First-principles data

Task: estimate the r2SCAN+rVV10 result for the reaction Si2H6(g) → SiH3* + SiH3* (dissociative adsorption; SiH3 goes to the In adatom and SiH3 to the In rest atom) at an adatom and the nearest rest atom (bare In and bare In) on clean InN(0001)-(2×2) surface with In adatoms (1.30 nm² surface cell) (remark: not checked against measurements; its electronic state is in doubt; the surface has already gained unpaired spins).
Answer: adsorption energy before reaction (negative if bound) -0.64 eV

Q: What does HSE06-D3(BJ)//r2SCAN+rVV10 give for the reaction O-Sb(OEt)2* + Se(SiMe3)2 → O-Sb(OEt)(Se(SiMe3))* + SiMe3(OEt) (ligand swap with a co-reactant; following O-H* + Sb(OEt)3 → O-Sb(OEt)2* + EtOH; the grafted Sb is bonded to one O of the surface) on OH-terminated α-cristobalite SiO₂(101), 4.9 single SiOH/nm² (1.63 nm² surface cell) (remark: not checked against measurements)?
A: The adsorption energy before reaction (negative if bound) is -0.97 eV, the reaction energy (from the separated reactants to the separated products) is -0.82 eV and the reaction energy (from the separated reactants to the adsorbed products, before desorption) is -0.61 eV.

Task: estimate the RPBE//r2SCAN+rVV10 result for the etch step (*Ge)GeF3 + HF(g) → *GeH + GeF4(g) (HF breaking the last Ge-Ge back bond) on Ge(111), with one H on each top Ge atom (1.25 nm² cell) (remark: not checked against measurements).
Answer: adsorption energy before reaction (negative if bound) -0.08 eV, reaction energy (from the separated reactants to the separated products) 0.34 eV, reaction energy (from the separated reactants to the adsorbed products, before desorption) 0.59 eV and desorption energy of the gaseous product -0.24 eV

Q: What does r2SCAN+rVV10 give for the reaction OH* + H2S → SH* + H2O (surface group's replacement) on hydroxylated hexagonal La2O3(0001), with 10.0 OH per nm² (1.20 nm² cell) (remark: not checked against measurements)?
A: The adsorption energy before reaction (negative if bound) is -0.48 eV.

Task: estimate the HSE06-D3(BJ)//r2SCAN+rVV10 result for the etch step CF3I(g) → CF3 (on 1 Ga) + I (on 1 Ga), where the CF3 is held only through its F, with no bond from its C to the surface (CF3I breaking its C-I bond) on pristine GaN(101̄0) (0.99 nm² surface cell) (remark: not checked against measurements).
Answer: adsorption energy before reaction (negative if bound) -1.08 eV

Q: What does HSE06-D3(BJ)//r2SCAN+rVV10 give for the etch step (*Si)2SiBr2 + H2O(g) → (*Si)SiBr2(OH) + *SiH (H2O breaking the Si-Si back bond; once the site has reacted with 1 Br2) on Si(100)-(2×1), with one Br on each dimer atom (1.18 nm² cell) (remark: not checked against measurements; includes the strain of a crowded layer; one ligand starts as a bridge to another atom)?
A: The adsorption energy before reaction (negative if bound) is -0.21 eV and the reaction energy (from the separated reactants to the product, at the best site found) is -1.41 eV.

Task: estimate the HSE06-D3(BJ)//r2SCAN+rVV10 result for the reaction NH2* + aniline → NHPh* + NH3 (surface group's replacement) on β-Si3N4(0001) with 6.0 NH2 and 6.0 NH per nm² (1.50 nm² cell) (remark: not checked against measurements).
Answer: adsorption energy before reaction (negative if bound) -0.63 eV, reaction energy (from the separated reactants to the separated products) 0.11 eV, reaction energy (from the separated reactants to the separated products, at the best site found) -0.38 eV, reaction energy (from the separated reactants to the adsorbed products, before desorption) -0.13 eV and desorption energy of the gaseous product 0.25 eV

Q: What does RPBE//r2SCAN+rVV10 give for the etch step CF4(g) → CF3 (on 1 C) + F (on 1 C) (CF4 breaking its C-F bond) on bare diamond(100)-(2×1) with unbuckled dimers (1.01 nm² surface cell) (remark: not checked against measurements; its electronic state is in doubt; r2SCAN+rVV10's magnetism here may be an artefact)?
A: The adsorption energy before reaction (negative if bound) is 0.14 eV and the reaction energy (from the separated reactants to the product) is -0.96 eV.

Q: What does RPBE//r2SCAN+rVV10 give for the reaction O-H* + Ti(NMe2)4 → O-Ti(NMe2)3* + HNMe2 (first ligand exchange) on hydroxylated ZrO₂(001) of the monoclinic phase, with 7.5 bridging OH groups per nm² (1.07 nm² supercell) (remark: not checked against measurements; crowded by its periodic images)?
A: The adsorption energy before reaction (negative if bound) is 1.84 eV.

Task: estimate the ωB97M-V//r2SCAN+rVV10 result for the reaction H(g) + SiH2Cl* → SiH2* + HCl(g) (abstraction by a radical) at a surface Si atom on otherwise H-saturated 4H-SiC(0001) (H on an adjacent Si, 0.98 nm² surface cell) (remark: not checked against measurements).
Answer: adsorption energy before reaction (negative if bound) 0.03 eV, reaction energy (from the separated reactants to the separated products) -0.08 eV, reaction energy (from the separated reactants to the adsorbed products, before desorption) -0.20 eV and desorption energy of the gaseous product 0.12 eV

Task: estimate the RPBE//r2SCAN+rVV10 result for the reaction OH* + MeOH → OMe* + H2O (surface group's replacement) on β-Ga₂O₃(010), hydroxylated, terminal OH 5.8 nm⁻², bridging OH 5.8 nm⁻² (1.37 nm² surface cell) (remark: not checked against measurements).
Answer: adsorption energy before reaction (negative if bound) -0.06 eV, reaction energy (from the separated reactants to the separated products) 0.22 eV, reaction energy (from the separated reactants to the adsorbed products, before desorption) -0.06 eV and desorption energy of the gaseous product 0.28 eV

Q: What does rev-vdW-DF2//r2SCAN+rVV10 give for the etch step (*O)Si(OH)3 + H2O(g) → *OH + Si(OH)4(g) (H2O breaking the last Si-O back bond; once the site has reacted with 2 H2O) on amorphous Si₂N₂O surface with 1.7 NH₂/nm², 3.4 OH/nm² and 3.4 NH/nm² (at the Si atom initially coordinated to four O atoms at 1.62, 1.63, 1.63 and 1.68 Å, breaking the 1.68 Å bond, 1.18 nm² supercell) (remark: not checked against measurements; one patch of a glass that a learned potential made; one site of one small amorphous model; the surface is metastable, as it has a lower form)?
A: The adsorption energy before reaction (negative if bound) is -0.61 eV.

Task: estimate the r2SCAN+rVV10 result for the ligand transfer F* + HCOOH → HCOO* + HF, which hands HCOO to a top Li atom (originally bonded to 5 F) on LiF (100) (1.18 nm² surface cell) (remark: not checked against measurements).
Answer: adsorption energy before reaction (negative if bound) -0.66 eV

Q: What does RPBE//r2SCAN+rVV10 give for the reaction NH2N(CH3)2(g) → NH2* + N(CH3)2* (dissociative adsorption; NH2 goes to the N atom and N(CH3)2 to the Al atom) at two top atoms that face each other across a trough (bare Al and bare N) on adsorbate-free AlN(101̄0) (1.23 nm² supercell) (remark: not checked against measurements)?
A: The adsorption energy before reaction (negative if bound) is -1.57 eV and the reaction energy (from the separated reactants to the product) is -0.05 eV.

Task: estimate the r2SCAN+rVV10 result for the reaction O-SiMe3* + WF6 → O-WF5* + SiMe3F (inhibitor's displacement; following O-H* + SiMe3(NMe2) → O-SiMe3* + HNMe2; the grafted Si is bonded to one O of the surface) on hydroxylated α-Al₂O₃(0001) with 15.3 bridging OH/nm² (1.37 nm² surface cell) (remark: not checked against measurements).
Answer: adsorption energy before reaction (negative if bound) -0.44 eV and reaction energy (from the separated reactants to the separated products, at the best site found) -1.03 eV

Q: What does rev-vdW-DF2//r2SCAN+rVV10 give for the reaction AsH2C(CH3)3(g) + CH3* → AsHC(CH3)3* + CH4(g) (exchange with a surface group; the molecule's H atom bonds to the surface group's C atom, and the rest of the molecule stays on the surface) at a surface In atom on otherwise clean InP(110) (a neighbouring P bears H, 1.47 nm² cell) (remark: not checked against measurements)?
A: The adsorption energy before reaction (negative if bound) is -0.90 eV, the reaction energy (from the separated reactants to the separated products) is -1.10 eV, the reaction energy (from the separated reactants to the adsorbed products, before desorption) is -1.28 eV and the desorption energy of the gaseous product is 0.18 eV.